Calculated properties

At the GGA-PBEsol level, BaMg2Sb2 (space group P-3m1) ((0001) plane strained biaxially by -0.8%) shows a perpendicular strain ε_⊥ along the (0001) normal of 0.539 %.
At the GGA-PBEsol level, 211 MAX phase Ti2AlC ((0001) plane strained biaxially by -2%) shows a perpendicular strain ε_⊥ along the (0001) normal of 0.942 %.
According to GGA-PBEsol, Zr2N2S (space group P-3m1) ((0001) plane strained biaxially by +3%) has a perpendicular strain ε_⊥ along the (0001) normal of -2.326 %.
At the GGA-PBEsol level, SrMg2N2 (space group P-3m1) ((0001) plane strained biaxially by -0.8%) shows a perpendicular strain ε_⊥ along the (0001) normal of 0.467 %.
According to GGA-PBEsol, hexagonal close-packed Ti ((0001) plane strained biaxially by -0.8%) has a perpendicular strain ε_⊥ along the (0001) normal of 0.683 %.
At the GGA-PBEsol level, ScAlN2 (space group P3m1) ((0001) plane strained biaxially by +0.8%) shows a perpendicular strain ε_⊥ along the (0001) normal of -1.323 %.
According to GGA-PBEsol, YScGaN3 (space group P3m1) (-1.5% biaxial strain in the (0001) plane) has a perpendicular strain ε_⊥ along the (0001) normal of 0.790 %.
At the GGA-PBEsol level, CaMg2Sb2 (space group P-3m1) ((0001) plane strained biaxially by -1%) shows a perpendicular strain ε_⊥ along the (0001) normal of 0.667 %.
According to r²SCAN, rhombohedral GeTe ((0001) plane strained biaxially by -1%) has a perpendicular strain ε_⊥ along the (0001) normal of 1.246 %.
According to GGA-PBEsol, PbSb2O6 (space group P-31m) ((0001) plane strained biaxially by -1%) has a perpendicular strain ε_⊥ along the (0001) normal of 1.180 %.
According to GGA-PBEsol, ScInN2 (space group P3m1) ((0001) plane strained biaxially by -3%) has a perpendicular strain ε_⊥ along the (0001) normal of 3.554 %.
According to GGA-PBEsol, InAlN2 (space group R3m) ((0001) plane strained biaxially by -0.8%) has a perpendicular strain ε_⊥ along the (0001) normal of 0.412 %.
According to GGA-PBEsol, wurtzite ZnS ((0001) plane strained biaxially by -2%) has a perpendicular strain ε_⊥ along the (0001) normal of 1.361 %.
At the GGA-PBEsol level, MgZnSe2 (space group R-3m) ((0001) plane strained biaxially by -1%) shows a perpendicular strain ε_⊥ along the (0001) normal of 0.677 %.
At the GGA-PBEsol level, O3-NaRhO2 ((0001) plane strained biaxially by +1%) shows a perpendicular strain ε_⊥ along the (0001) normal of -0.892 %.
At the GGA-PBEsol level, BaAlGeH (space group P3m1) ((0001) plane strained biaxially by +1%) shows a perpendicular strain ε_⊥ along the (0001) normal of -0.801 %.
At the GGA-PBEsol level, InAlO3 (space group R3m) ((0001) plane strained biaxially by -1.2%) shows a perpendicular strain ε_⊥ along the (0001) normal of 0.973 %.
At the GGA-PBEsol level, rhombohedral AlF3 ((0001) plane strained biaxially by +3%) shows a perpendicular strain ε_⊥ along the (0001) normal of -0.867 %.
At the r²SCAN level, rhombohedral BaTiO3 (space group R3m) ((0001) plane strained biaxially by +1.5%) shows a perpendicular strain ε_⊥ along the (0001) normal of -0.371 %.
According to GGA-PBEsol, wurtzite InN (space group P63mc) ((0001) plane strained biaxially by +2.4%) has a perpendicular strain ε_⊥ along the (0001) normal of -1.980 %.
According to GGA-PBEsol, GeSiC2 (space group R3m) ((0001) plane strained biaxially by +1.6%) has a perpendicular strain ε_⊥ along the (0001) normal of -0.280 %.
At the GGA-PBEsol level, BeZn2S2Se (space group P3m1) (-1.5% biaxial strain in the (0001) plane) shows a perpendicular strain ε_⊥ along the (0001) normal of 0.881 %.
At the GGA-PBEsol level, ScInGaN3 (space group P3m1) ((0001) plane strained biaxially by +1.5%) (remark: doubtful) shows a perpendicular strain ε_⊥ along the (0001) normal of -0.755 %.
At the GGA-PBEsol level, CaAlSiH (space group P3m1) ((0001) plane strained biaxially by -1%) shows a perpendicular strain ε_⊥ along the (0001) normal of 1.002 %.